compound  space group  system  method  result
CoNiCu2Al6  P3m1, #156  (11-20) face, film 6.1 angstroms in thickness  PET-OMat-S (machine-learned potential)  surface energy 1.47 J/m^2
Sr2ZnWO6 (strontium zinc tungstate)  P2_1/c, #14  (0 1 0) face, film 5.6 angstroms in thickness  DFT (PBE)  electron affinity χ 2.25 eV